When the (001) facet of Cs3SbI (C2/m, monoclinic) is calculated with the study of adsorption in HSE06+D4 (starting from r2SCAN+rVV10's structures), the adsorption energy of CO by HSE06+D4 is -0.18 eV.

We ran the study of adsorption in HSE06+D4 (starting from r2SCAN+rVV10's structures) on the (001) facet of Ba3In2O6 (barium indium oxide) (I4/mmm, tetragonal) and found that its adsorption energy of CO by HSE06+D4 is -0.49 eV.

When the (010) facet of Cu3SI (Pnma, orthorhombic) (slab: large) is calculated with the study of adsorption in HSE06+D4 (starting from r2SCAN+rVV10's structures), the adsorption energy of CO by HSE06+D4 is -0.50 eV.

When the (010) surface of Bi4Se3S3 (Pmc21) is calculated with the study of adsorption in HSE06+D4 (starting from r2SCAN+rVV10's structures), the adsorption energy of CO by HSE06+D4 is -0.19 eV.